1. amorphous In-Ga-Zn oxide (In:Ga:Zn = 1:1:2), H atom (of a hydroxyl; nearest O at 1.008 and 1.65 Å; its O has Zn at 1.90 Å (which has 4 O), Zn at 2.06 Å (4 O), In at 2.32 Å (6 O)) at interstitial H (charge +1; as a hydroxyl; nearest metals Zn at 2.4 Å, Zn at 2.6 Å, Zn at 2.8 Å, Ga at 2.9 Å and In at 3.0 Å): r²SCAN (remark: such values missed their lab check, which had only other elements; a learned potential made the glass; includes a lasting rearrangement of the glass) electric quadrupole coupling constant C_Q of the ²H nucleus 0.177 MHz, EFG asymmetry parameter η 0.02
2. amorphous Ga-Zn oxide (Ga:Zn = 1:1), H atom (neighbours Ga at 1.54 Å (which has 3 O); nearest O at 2.87 and 2.88 Å) at an O vacancy holding two H (charge 0; as two H on metals; the missing O was bonded to 2 Ga and 1 Zn; nearest metals Ga at 1.7 Å, Ga at 2.9 Å, Ga at 3.1 Å, Zn at 3.6 Å and Ga at 3.7 Å): r²SCAN (remark: such values missed their lab check, which had only other elements; a learned potential made the glass; includes a lasting rearrangement of the glass) electric quadrupole coupling constant C_Q of the ²H nucleus 0.080 MHz, EFG asymmetry parameter η 0.04
3. a-In-Ga-O (cation ratio In:Ga = 1:1), H atom (neighbours In at 1.81 Å (which has 4 O), In at 2.23 Å (5 O); nearest O at 2.47 and 2.49 Å) at interstitial H (charge -1; as H on metal; nearest metals In at 1.8 Å, In at 2.2 Å, In at 2.5 Å, Ga at 3.0 Å and Ga at 3.2 Å): r²SCAN (remark: such values missed their lab check, which had only other elements; a learned potential made the glass; usually not the lowest form at this charge) electric quadrupole coupling constant C_Q of the ²H nucleus 0.041 MHz, EFG asymmetry parameter η 0.36
4. a-In-Zn-O (cation ratio In:Zn = 1:2), H atom (of a hydroxyl; nearest O at 0.973 and 1.93 Å; its O has In at 2.22 Å (which has 6 O), In at 2.26 Å (6 O), Zn at 2.29 Å (5 O)) at interstitial H (charge +1; as a hydroxyl; nearest metals Zn at 2.3 Å, Zn at 2.5 Å, In at 2.7 Å, In at 2.7 Å and In at 2.7 Å): r²SCAN (remark: such values missed their lab check, which had only other elements; a learned potential made the glass) electric quadrupole coupling constant C_Q of the ²H nucleus 0.270 MHz, EFG asymmetry parameter η 0.07
5. amorphous In-Ga-Zn oxide (In:Ga:Zn = 2:1:3), H atom (of a hydroxyl; nearest O at 0.967 and 2.50 Å; its O has Zn at 2.06 Å (which has 4 O), Zn at 2.07 Å (4 O), In at 2.27 Å (5 O)) at an O vacancy holding two H (charge +2; as one H on metal and a hydroxyl; the missing O was bonded to 3 In and 1 Zn; nearest metals In at 2.1 Å, In at 2.1 Å, Zn at 2.5 Å, In at 2.6 Å and Zn at 3.2 Å): LAK on r²SCAN geometries (remark: such values missed their lab check, which had only other elements; a learned potential made the glass) electric quadrupole coupling constant C_Q of the ²H nucleus 0.301 MHz, EFG asymmetry parameter η 0.02
6. In<sub>2</sub>O<sub>3</sub> in the amorphous phase, H atom (of a hydroxyl; nearest O at 0.976 and 1.90 Å; its O has In at 2.19 Å (which has 6 O), In at 2.32 Å (6 O), In at 2.43 Å (7 O)) at interstitial H (charge +1; as a hydroxyl; nearest metals In at 2.4 Å, In at 2.7 Å, In at 2.7 Å, In at 2.8 Å and In at 2.8 Å): LAK on r²SCAN geometries (remark: such values missed their lab check, which had only other elements; a learned potential made the glass) electric quadrupole coupling constant C_Q of the ²H nucleus 0.259 MHz, EFG asymmetry parameter η 0.03
7. a-In–Ga–Zn–O with cation ratio In:Ga:Zn = 2:1:1, H atom (neighbours In at 1.73 Å (which has 4 O); nearest O at 2.43 and 2.69 Å) at an O vacancy holding two H (charge 0; as two H on metals; the missing O was bonded to 3 In; nearest metals In at 1.9 Å, In at 2.1 Å, In at 2.3 Å, In at 3.1 Å and Ga at 3.4 Å): HSE06 on r²SCAN geometries (remark: such values missed their lab check, which had only other elements; a learned potential made the glass) electric quadrupole coupling constant C_Q of the ²H nucleus 0.059 MHz, EFG asymmetry parameter η 0.06
8. a-In-Ga-O (cation ratio In:Ga = 1:5), H atom (of a hydroxyl; nearest O at 0.968 and 2.07 Å; its O has Ga at 1.92 Å (which has 5 O), In at 2.12 Å (5 O)) at an O vacancy holding two H (charge +2; as one H on metal and a hydroxyl; the missing O was bonded to 3 Ga; nearest metals Ga at 1.9 Å, Ga at 1.9 Å, Ga at 3.1 Å, Ga at 3.8 Å and Ga at 3.9 Å): r²SCAN (remark: such values missed their lab check, which had only other elements; a learned potential made the glass) electric quadrupole coupling constant C_Q of the ²H nucleus 0.289 MHz, EFG asymmetry parameter η 0.04
9. a-In–Ga–Zn–O with cation ratio In:Ga:Zn = 1:2:1, H atom (neighbours Ga at 1.66 Å (which has 4 O), Zn at 1.78 Å (3 O); nearest O at 2.89 and 2.92 Å) at an O vacancy holding one H (charge +1; as H on metal; the missing O was bonded to 1 In, 1 Ga and 1 Zn; nearest metals Zn at 2.0 Å, Ga at 2.0 Å, In at 2.9 Å, Ga at 3.1 Å and Ga at 3.2 Å): r²SCAN (remark: such values missed their lab check, which had only other elements; a learned potential made the glass) electric quadrupole coupling constant C_Q of the ²H nucleus 0.066 MHz, EFG asymmetry parameter η 0.27
10. a-In–Ga–Zn–O with cation ratio In:Ga:Zn = 1:1:4, H atom (of a hydroxyl; nearest O at 0.970 and 1.91 Å; its O has Zn at 1.97 Å (which has 5 O), Zn at 2.07 Å (5 O), Zn at 2.09 Å (5 O)) at interstitial H (charge +1; as a hydroxyl; nearest metals Zn at 2.4 Å, Zn at 2.4 Å, Zn at 2.5 Å, Zn at 2.7 Å and In at 2.7 Å): LAK on r²SCAN geometries (remark: such values missed their lab check, which had only other elements; a learned potential made the glass) electric quadrupole coupling constant C_Q of the ²H nucleus 0.272 MHz, EFG asymmetry parameter η 0.02
11. amorphous In-Ga oxide (In:Ga = 3:1), H atom (neighbours Ga at 1.81 Å (which has 4 O), In at 1.96 Å (5 O), In at 2.23 Å (5 O); nearest O at 2.44 and 2.49 Å) at an O vacancy holding one H (charge +1; as H on metal; the missing O was bonded to 3 In and 1 Ga; nearest metals Ga at 2.0 Å, In at 2.1 Å, In at 2.2 Å, In at 2.4 Å and In at 3.6 Å): HSE06 on r²SCAN geometries (remark: such values missed their lab check, which had only other elements; a learned potential made the glass) electric quadrupole coupling constant C_Q of the ²H nucleus -0.030 MHz, EFG asymmetry parameter η 0.88
12. a-In-Ga-O (cation ratio In:Ga = 2:1), H atom (of a hydroxyl; nearest O at 0.978 and 2.07 Å; its O has Ga at 1.95 Å (which has 4 O), In at 2.33 Å (6 O), In at 2.34 Å (6 O)) at an O vacancy holding two H (charge +2; as one H on metal and a hydroxyl; the missing O was bonded to 4 In; nearest metals In at 2.1 Å, In at 2.2 Å, In at 2.5 Å, In at 2.6 Å and Ga at 3.6 Å): HSE06 on r²SCAN geometries (remark: such values missed their lab check, which had only other elements; a learned potential made the glass) electric quadrupole coupling constant C_Q of the ²H nucleus 0.263 MHz, EFG asymmetry parameter η 0.06
13. Ga<sub>2</sub>O<sub>3</sub> in the amorphous phase, H atom (of a hydroxyl; nearest O at 1.021 and 1.52 Å; its O has Ga at 1.85 Å (which has 4 O), Ga at 1.93 Å (5 O)) at interstitial H (charge +1; as a hydroxyl; nearest metals Ga at 2.3 Å, Ga at 2.3 Å, Ga at 2.5 Å, Ga at 2.5 Å and Ga at 3.1 Å): LAK on r²SCAN geometries (remark: such values missed their lab check, which had only other elements; a learned potential made the glass) electric quadrupole coupling constant C_Q of the ²H nucleus 0.137 MHz, EFG asymmetry parameter η 0.12
14. amorphous In-Zn oxide (In:Zn = 2:1), H atom (neighbours In at 1.81 Å (which has 5 O), Zn at 2.19 Å (4 O); nearest O at 2.47 and 2.59 Å) at interstitial H (charge -1; as H on metal; nearest metals In at 1.8 Å, Zn at 2.2 Å, Zn at 2.5 Å, In at 2.7 Å and In at 3.0 Å): HSE06 on r²SCAN geometries (remark: such values missed their lab check, which had only other elements; a learned potential made the glass; usually not the lowest form at this charge; includes a lasting rearrangement of the glass) electric quadrupole coupling constant C_Q of the ²H nucleus 0.049 MHz, EFG asymmetry parameter η 0.02
15. amorphous In-Ga-Zn oxide (In:Ga:Zn = 1:4:1), H atom (neighbours In at 1.78 Å (which has 5 O); nearest O at 2.53 and 2.65 Å) at an O vacancy holding two H (charge 0; as two H on metals; the missing O was bonded to 1 In, 1 Ga and 1 Zn; nearest metals Zn at 2.1 Å, Ga at 2.2 Å, In at 2.6 Å, Ga at 2.8 Å and Zn at 3.1 Å): LAK on r²SCAN geometries (remark: such values missed their lab check, which had only other elements; a learned potential made the glass) electric quadrupole coupling constant C_Q of the ²H nucleus 0.051 MHz, EFG asymmetry parameter η 0.14
16. amorphous In-Ga oxide (In:Ga = 1:2), H atom (of a hydroxyl; nearest O at 0.985 and 1.82 Å; its O has Ga at 1.95 Å (which has 5 O), In at 2.21 Å (5 O)) at interstitial H (charge -1; as a hydroxyl; nearest metals Ga at 2.4 Å, Ga at 2.6 Å, In at 2.6 Å, Ga at 2.7 Å and In at 3.0 Å): LAK on r²SCAN geometries (remark: such values missed their lab check, which had only other elements; a learned potential made the glass; metals trap two of the electrons, and in HSE06 such forms are almost never as stable as charge +1) electric quadrupole coupling constant C_Q of the ²H nucleus 0.229 MHz, EFG asymmetry parameter η 0.05
17. amorphous In-Zn oxide (In:Zn = 1:5), H atom (of a hydroxyl; nearest O at 0.983 and 1.76 Å; its O has Zn at 1.94 Å (which has 4 O), Zn at 2.03 Å (4 O), Zn at 2.26 Å (4 O)) at interstitial H (charge +1; as a hydroxyl; nearest metals Zn at 2.2 Å, Zn at 2.4 Å, Zn at 2.4 Å, Zn at 2.7 Å and In at 2.7 Å): r²SCAN (remark: such values missed their lab check, which had only other elements; a learned potential made the glass; includes a lasting rearrangement of the glass) electric quadrupole coupling constant C_Q of the ²H nucleus 0.233 MHz, EFG asymmetry parameter η 0.07
18. a-In-Zn-O (cation ratio In:Zn = 1:3), H atom (neighbours Zn at 1.64 Å (which has 3 O), In at 2.07 Å (5 O); nearest O at 2.49 and 2.58 Å) at an O vacancy holding one H (charge -1; as H on metal; the missing O was bonded to 2 In and 2 Zn; nearest metals Zn at 1.9 Å, In at 1.9 Å, Zn at 2.1 Å, In at 2.4 Å and Zn at 2.7 Å): HSE06 on r²SCAN geometries (remark: such values missed their lab check, which had only other elements; a learned potential made the glass; it may ionize in a larger cell; metals trap two of the electrons, and in HSE06 such forms are almost never as stable as charge +1) electric quadrupole coupling constant C_Q of the ²H nucleus 0.070 MHz, EFG asymmetry parameter η 0.07
19. amorphous Ga-Zn oxide (Ga:Zn = 1:5), H atom (of a hydroxyl; nearest O at 1.008 and 1.56 Å; its O has Zn at 1.99 Å (which has 4 O), Zn at 2.00 Å (5 O), Zn at 2.07 Å (5 O)) at interstitial H (charge +1; as a hydroxyl; nearest metals Zn at 2.4 Å, Zn at 2.5 Å, Zn at 2.5 Å, Zn at 2.6 Å and Zn at 2.8 Å): HSE06 on r²SCAN geometries (remark: such values missed their lab check, which had only other elements; a learned potential made the glass; includes a lasting rearrangement of the glass) electric quadrupole coupling constant C_Q of the ²H nucleus 0.170 MHz, EFG asymmetry parameter η 0.04
20. amorphous InGaZnO4 (cooled at 3 K/ps), H atom (neighbours Zn at 1.65 Å (which has 4 O), Ga at 1.65 Å (2 O); nearest O at 2.58 and 2.60 Å) at an O vacancy with one H 2.3 Å away (charge -1; as H on metal; the missing O was bonded to 2 In and 1 Ga; the metals nearest to the vacant site are Ga at 1.4 Å, In at 1.8 Å, In at 2.2 Å, Ga at 3.3 Å and Zn at 3.5 Å): r²SCAN (remark: such values missed their lab check, which had only other elements; a learned potential made the glass; metals trap two of the electrons, and in HSE06 such forms are almost never as stable as charge +1) electric quadrupole coupling constant C_Q of the ²H nucleus 0.101 MHz, EFG asymmetry parameter η 0.10
21. a-In–Ga–Zn–O with cation ratio In:Ga:Zn = 3:2:1, H atom (neighbours Ga at 1.57 Å (which has 3 O), Zn at 1.77 Å (4 O); nearest O at 2.52 and 2.57 Å) at an O vacancy holding one H (charge -1; as H on metal; the missing O was bonded to 1 In, 1 Ga and 2 Zn; nearest metals Ga at 1.8 Å, Zn at 2.1 Å, In at 2.4 Å, Zn at 2.7 Å and Ga at 3.2 Å): r²SCAN (remark: such values missed their lab check, which had only other elements; a learned potential made the glass; it may ionize in a larger cell; metals trap two of the electrons, and in HSE06 such forms are almost never as stable as charge +1) electric quadrupole coupling constant C_Q of the ²H nucleus 0.102 MHz, EFG asymmetry parameter η 0.03
22. a-Ga-Zn-O (cation ratio Ga:Zn = 1:2), H atom (neighbours Ga at 1.55 Å (which has 3 O), Zn at 1.89 Å (3 O); nearest O at 2.32 and 2.70 Å; H at 2.15 Å) at an O vacancy holding two H (charge 0; as two H on metals; the missing O was bonded to 2 Ga and 1 Zn; nearest metals Zn at 1.7 Å, Ga at 2.3 Å, Ga at 2.3 Å, Zn at 3.4 Å and Ga at 3.4 Å): r²SCAN (remark: such values missed their lab check, which had only other elements; a learned potential made the glass) electric quadrupole coupling constant C_Q of the ²H nucleus 0.080 MHz, EFG asymmetry parameter η 0.28
23. amorphous In-Ga-Zn oxide (In:Ga:Zn = 1:3:6), H atom (neighbours Zn at 1.66 Å (which has 3 O), Zn at 1.67 Å (3 O); nearest O at 2.82 and 2.94 Å) at an O vacancy holding two H (charge 0; as two H on metals; the missing O was bonded to 4 Zn; nearest metals Zn at 1.8 Å, Zn at 2.1 Å, Zn at 2.4 Å, Zn at 2.8 Å and Ga at 3.4 Å): r²SCAN (remark: such values missed their lab check, which had only other elements; a learned potential made the glass) electric quadrupole coupling constant C_Q of the ²H nucleus 0.064 MHz, EFG asymmetry parameter η 0.46
24. a-In–Ga–Zn–O with cation ratio In:Ga:Zn = 3:1:1, H atom (neighbours Zn at 1.57 Å (which has 4 O), In at 1.98 Å (5 O); nearest O at 2.42 and 2.63 Å) at interstitial H (charge -1; as H on metal; nearest metals Zn at 1.6 Å, In at 2.0 Å, In at 2.7 Å, Ga at 3.1 Å and In at 3.4 Å): HSE06 on r²SCAN geometries (remark: such values missed their lab check, which had only other elements; a learned potential made the glass; usually not the lowest form at this charge) electric quadrupole coupling constant C_Q of the ²H nucleus 0.070 MHz, EFG asymmetry parameter η 0.44